Computed values

* amorphous In-Ga-Zn oxide (In:Ga:Zn = 1:2:1), O atom (neighbours Ga at 1.83 Å (which has 3 O), Ga at 1.90 Å (4 O), Zn at 2.04 Å (4 O); 2.46 Å from the defect) at an O vacancy holding two H (charge 0; as two H on metals; the missing O was bonded to 1 In, 2 Ga and 1 Zn; nearest metals Ga at 1.8 Å, Ga at 2.1 Å, In at 2.1 Å, Zn at 2.6 Å and Zn at 3.6 Å): HSE06 ΔSCF on r²SCAN geometries (remark: not checked against measurements; a learned potential made the glass) O 1s core-level shift (CLS) from the mean O binding energy in the pristine film -0.49 eV